{"formula": "α-Al2O3", "case": "nickel in an interstitial position, charge +3, spin 1/2, about Ci symmetry, nucleus: Ni with 6 O at 1.85 to 1.98 Å and 2 Al at 2.27 to 2.28 Å, part of the defect and with the most spin", "xc": "HSE06", "remark": "transition-metal guests' couplings missed their lab check; the orbital term is left out, and may be large", "axial ⁶¹Ni hyperfine coupling b (A∥ = a + 2b) [MHz]": -72.5}
{"formula": "hexagonal La2O3", "sg": "P-3m1", "case": "nickel substitutional on lanthanum, charge +1, spin 2, about Cs symmetry, nucleus: Ni with 4 O at 1.86 to 1.93 Å, part of the defect and with the most spin", "xc": "PBEsol on HSE06 geometries", "remark": "transition-metal guests' couplings missed their lab check; a lower, rearranged state exists; the orbital term is left out, and may be large", "axial ⁶¹Ni hyperfine coupling b (A∥ = a + 2b) [MHz]": 11.2}
{"formula": "diamond cubic Si", "sg": "Fd-3m", "case": "defect pair of a substitutional sulfur impurity and nickel in an interstitial position, charge +1, spin 1/2, about C1 symmetry, nucleus: Ni with 1 S at 2.22 Å and 5 Si at 2.28 to 2.57 Å, part of the defect and with the most spin", "xc": "r²SCAN on HSE06 geometries", "remark": "transition-metal guests' couplings missed their lab check; the orbital term is left out, and may be large", "axial ⁶¹Ni hyperfine coupling b (A∥ = a + 2b) [MHz]": 12.0}